Simulation summary

| compound | case | method | remark | result |
|---|---|---|---|---|
| Al(CH3)Cp adsorbed on Al-terminated Al3Ta(110) | - | optB88-vdW//rev-vdW-DF2 | the same calculation in rev-vdW-DF2 missed its lab check | reaction energy of formation from solid aluminum, gaseous CH4 and gaseous H2 5.32 eV |
| F dopant at the O site of amorphous In-Zn-O with cation ratio In:Zn = 5:1 | O site, pre-defect bonds to In of 2.09/2.10/2.16 Å, E_F = E_C, vs. ½F2 and ½O2 | r²SCAN | a learned potential made the glass; not checked against measurements; one site in one model; may include the glass's own relaxation; the ion has left its site, so it's more like an interstitial near a neutral vacancy; in a larger cell the conduction band may take its electrons | formation energy of the defect in the -1 charge state 1.00 eV |
| RuH2(PF3) on Ru(0001) | - | RPBE//rev-vdW-DF2 | the same calculation in rev-vdW-DF2 missed its lab check | reaction energy to form it from solid ruthenium and gaseous HF, PH3 and H2 -1.34 eV |
| an O vacancy near the interface of amorphous Al2O3 on amorphous InGa3Zn2O8 | 3.1 Å into the amorphous Al2O3 from interface 2, at a site bonded to 3 Al, Fermi level at the VBM of amorphous InGa3Zn2O8, against O2 molecules | r²SCAN | one site in one model; a lower structure may be missing; not checked against measurements | formation energy, charge state +2 -0.15 eV |